Simulation summary

crystal & symmetry & system & functional & remark & result & expt. \\
\hline
Y$_2$Pd$_9$Te & P4/mmm & bismuth substituting for yttrium, on 1 of 4 sublattice sites & HISS & - & density of states within about 0.4 eV of the Fermi level 0.319 states/eV per atom & - \\
Hf$_2$GaAl$_3$ & R$\bar{3}$m & scandium substituting for hafnium, on 1 of 8 sublattice sites & hybrid DFT (HSE06) & - & density of states within about 0.4 eV of the Fermi level 0.279 states/eV per atom & - \\
Zr$_2$TiAl$_3$ & P6$_3$/mmc & - & DFT-PBEsol & - & density of states within about 0.4 eV of the Fermi level 0.947 states/eV per atom; shear modulus (Hill average) 65.34 GPa; Young's modulus (Hill average) 164.8 GPa; elastic constant C11 204.8 GPa; elastic constant C12 58.72 GPa; elastic constant C13 76.76 GPa & - \\
HfZrSbAs & P$\bar{6}$m2 & neutral hafnium vacancy, supercell size: 32 atoms & MN12-L & - & density of states within about 0.4 eV of the Fermi level 0.424 states/eV per atom & - \\
SrAgZn$_2$In & C2 & - & vdW-DF3-opt2 & - & density of states within about 0.4 eV of the Fermi level 0.504 states/eV per atom & - \\
TaRu$_3$B & Pm$\bar{3}$m & - & HSE12s & - & density of states within about 0.4 eV of the Fermi level 0.201 states/eV per atom & - \\
Ti$_2$W$_4$CN$_5$ & P3m1 & neutral tungsten vacancy (site 3 of 4), supercell size: 48 atoms & DFT (r2SCAN) & - & density of states within about 0.4 eV of the Fermi level 0.421 states/eV per atom & - \\
NbVMoAl & Ama2 & - & hybrid DFT (HSE06) & - & density of states within about 0.4 eV of the Fermi level 0.787 states/eV per atom & - \\
Mg3RhAg2 & P-3m1 & - & mTASK & - & density of states within about 0.4 eV of the Fermi level 0.276 states/eV per atom & - \\
Mg$_6$IrZn & I4/mmm & platinum substituting for iridium, 11.1% Pt doping & DFT (r2SCAN) & - & density of states within about 0.4 eV of the Fermi level 0.292 states/eV per atom & - \\
Ca$_4$Zn$_3$In & I4/mmm & - & DFT (LDA) & doubtful & density of states within about 0.4 eV of the Fermi level 0.651 states/eV per atom & - \\
CaInB$_2$O$_6$ & R$\bar{3}$ & carbon substituting for boron, on 1 of 8 sublattice sites & r²SCAN-L & - & density of states within about 0.4 eV of the Fermi level 0.413 states/eV per atom & - \\
HfWRuC & P-6m2 & Mo substituting for W, 1 in 8 & OFR2 & - & density of states within about 0.4 eV of the Fermi level 0.546 states/eV per atom & - \\
Rb2LiVCl6 & R-3m & - & DFT (LDA) & - & density of states within about 0.4 eV of the Fermi level 0.404 states/eV per atom; spin polarisation near the Fermi level 100 %; largest spin moment on one atom 1.961 μB & - \\
Ca2MgCu3As4 & P-4m2 & Au substituting for Cu (4-fold site), 1 in 12 & mBEEF & - & density of states within about 0.4 eV of the Fermi level 0.133 states/eV per atom & - \\
D022 VAl$_3$ & - & platinum substituting for aluminum (site 1 of 2), on 1 of 27 sublattice sites & vdW-DF3-opt2 & - & density of states within about 0.4 eV of the Fermi level 0.463 states/eV per atom & - \\
CaCu$_4$In$_8$ & C2/m & neutral indium vacancy (site 1 of 4), supercell size: 26 atoms & DFT (r2SCAN) & - & density of states within about 0.4 eV of the Fermi level 0.310 states/eV per atom & - \\
GeSi$_6$C & Amm2 & tin substituting for silicon (next to 1 C), on 1 of 24 sublattice sites & DFT (r2SCAN) & - & density of states within about 0.4 eV of the Fermi level 0.095 states/eV per atom & - \\
TaNbRu$_4$Rh$_2$ & P4/mmm & - & optB88-vdW & - & density of states within about 0.4 eV of the Fermi level 0.959 states/eV per atom & - \\
La4Te2SeS & P2/m & - & HISS & - & density of states within about 0.4 eV of the Fermi level 0.364 states/eV per atom & - \\
Mo$_3$RuC$_2$N$_2$ & P$\bar{3}$m1 & tungsten substituting for molybdenum (next to 3 C and 3 N), on 1 of 12 sublattice sites & SCAN+rVV10 & - & density of states within about 0.4 eV of the Fermi level 0.524 states/eV per atom & - \\
HfIrCoIn & F$\bar{4}$3m & - & TASK & - & density of states within about 0.4 eV of the Fermi level 0.312 states/eV per atom; spin polarisation near the Fermi level 48.17 %; largest spin moment on one atom 1.433 μB & - \\
Y$_8$CSe$_3$S$_4$ & R$\bar{3}$m & - & DFT (LDA) & - & density of states within about 0.4 eV of the Fermi level 0.355 states/eV per atom & - \\
VIn$_{31}$ & I4/mmm & - & N12 & - & density of states within about 0.4 eV of the Fermi level 0.510 states/eV per atom; spin polarisation near the Fermi level 6.50 %; largest spin moment on one atom 2.283 μB & - \\
MnAl & Pm$\bar{3}$m & - & vdW-DF & - & density of states within about 0.4 eV of the Fermi level 1.081 states/eV per atom; spin polarisation near the Fermi level -63.40 %; largest spin moment on one atom 2.003 μB & MnAl (τ, P4/mmm): ordered moment 1.94 μB (for Mn) \\
ScRhNi$_4$ & F$\bar{4}$3m & - & DFT (r2SCAN) & - & density of states within about 0.4 eV of the Fermi level 1.166 states/eV per atom; spin polarisation near the Fermi level -58.45 %; largest spin moment on one atom 0.618 μB & - \\
Mo$_{12}$Ir$_2$PtAl & Pmm2 & neutral iridium-on-molybdenum antisite (next to 3 Ir, 10 Mo and 1 Pt), supercell size: 32 atoms & r²SCAN+D3(BJ)-ATM+SOC & - & density of states within about 0.4 eV of the Fermi level 0.796 states/eV per atom & - \\
ε-Fe$_5$Al$_8$ & - & - & DFT (r2SCAN) & - & density of states within about 0.4 eV of the Fermi level 0.335 states/eV per atom; spin polarisation near the Fermi level -35.55 %; largest spin moment on one atom 2.122 μB & - \\
Al$_4$Zr$_2$C$_5$ & R$\bar{3}$m & boron substituting for carbon (next to 5 Al), on 1 of 15 sublattice sites & DFT (r2SCAN) & - & density of states within about 0.4 eV of the Fermi level 0.203 states/eV per atom & - \\
Sc$_3$Sb$_2$Te & P6$_3$/mmc & phosphorus substituting for tellurium, on 1 of 6 sublattice sites & DFT-PBEsol & - & density of states within about 0.4 eV of the Fermi level 0.391 states/eV per atom & - \\
Cu$_5$Si$_2$S$_7$ & P1 & arsenic substituting for silicon, on 1 of 4 sublattice sites & hybrid DFT (HSE06) & - & density of states within about 0.4 eV of the Fermi level 0.293 states/eV per atom & - \\
Ti$_2$Ni$_2$Cu$_2$InAl & P$\bar{4}$m2 & tantalum substituting for titanium (14-fold site), on 1 of 8 sublattice sites & BEEF-vdW & - & density of states within about 0.4 eV of the Fermi level 0.475 states/eV per atom & - \\